Simulation summary

Within r2SCAN, PZT 50/50 (Pmm2) (remark: doubtful) is found to have a directionally averaged hole effective mass (harmonic mean) of 0.591 m₀.